| Crystal | Symmetry | Case | experiment | Theory | Remark | Result |
|---|---|---|---|---|---|---|
| CoAg2Cu | P2/m | - | - | GGA-PBEsol | - | calculated density 10.08 g/cm³; mean NN distance 2.664 Å; length of lattice vector a 4.672 Å; lattice constant b 2.664 Å; lattice parameter c 4.764 Å; conventional unit cell angle β 110.0 degrees |
| In4Sb3N | P-43m | - | - | rVV10 | - | V/N 30.8 Å³/atom |
| SnGeSe2 | Cmc21 | - | - | HSE06@PBE | doubtful: the step to a band edge, which was taken from another method's bands, may not hold here | calculated direct band gap 0.420 eV |
| Pt3PdSi2 | Amm2 | (010)-plane biaxial strain: +2% | - | r²SCAN | - | V/N 14.7 Å³/atom |
| Al3As2Sb | P3m1 | (10-10)-plane biaxial strain: +1% | - | r²SCAN | - | softest optical mode frequency at q = 0 (negative if unstable) 58.05 cm^-1 |
| shandite Co3In2S2 | - | - | - | r²SCAN | - | DOS near E_F (about ±0.2 eV) 0.653 states/eV per atom |
| Ti3VC2N2 | R3m | (0001)-plane biaxial strain: -1.5% | - | PET-MAD-S 1.6 (machine-learned potential) | - | V/N 9.4 Å³/atom |
| α-NiS | - | (11-20)-plane biaxial strain: +1.2% | - | GGA-PBE | - | DOS near E_F (about ±0.2 eV) 0.623 states/eV per atom |
| Ca3P2 | P-3m1 | under uniaxial strain of -2% in the [11-20] direction | - | GGA-PBEsol | without LO-TO splitting | highest optical phonon frequency at Γ 280 cm^-1 |
| CsRbFe4As4 | Cmmm | -3.6% biaxial strain in the (100) plane | - | LDA | doubtful: it includes the strain energy of another functional's geometry | total energy per atom referenced to zero strain -12.92 meV/atom |
| InScAsCl | R3m | - | - | r²SCAN | - | harmonic average of the effective mass of holes over crystal directions 1.219 m_e |
| eta2-AlCu | C2/m | -1.2% uniaxial strain along [001] | unstrained AlCu (η, C2/m): density = 5.31 g/cm³ | LDA | - | length of lattice vector a 11.81 Å; lattice constant b 4.026 Å; lattice parameter c 6.686 Å; calculated density 5.735 g/cm³; mean NN distance 2.412 Å; minimum distance from Cu to its nearest neighbors 2.352 Å |
| NbMoN2 | P-3m1 | - | - | GGA-PBEsol | - | DOS near E_F (about ±0.2 eV) 0.391 states/eV per atom; mean magnitude of the group velocity on the Fermi surface 6.107 10⁵ m/s |
| BiSe | P63mc | - | BiSe (P-3m1): formation enthalpy = -44 kJ/mol, or -0.228 eV/atom (298.15 K, solution calorimetry) | vdW-DF-C09 | - | heat of formation 0.00 eV atom⁻¹ |
| PrFe2GaBi | I4mm | - | - | LDA | - | V/N 18.5 Å³/atom |
| WS2 | P-3m1 | at 3 GPa | - | GFN1-xTB (tight binding) | - | DOS near E_F (about ±0.2 eV) 0.358 states/eV per atom; mean magnitude of the group velocity on the Fermi surface 4.584 10⁵ m/s; enthalpy relative to the R3m phase 251.1 meV/atom |